Calculated properties

diamond cubic Si, point defect Mn<sub>Si</sub>, charge -1, spin 2, about Cs symmetry, nucleus: Si with 3 Si at 2.33 to 2.36 Å and 1 Mn at 2.47 Å, 2.47 Å from the atom with the most spin / DD-PBE0 on HSE06 geometries (remark: may be spin-contaminated) / integrated spin magnetization in the atom's Voronoi volume -0.132 electrons
4H-SiC (P6<sub>3</sub>mc, hexagonal), point defect W<sub>Si</sub>, 4H polytype, charge 0, spin 1, on the quasi-cubic site of Si, about C3v symmetry, nucleus: Si with 4 C at 1.87 to 1.89 Å, 3.2 Å from the atom with the most spin, mean of 3 alike / DD-PBE0 on HSE06 geometries / integrated spin magnetization in the atom's Voronoi volume 0.024 electrons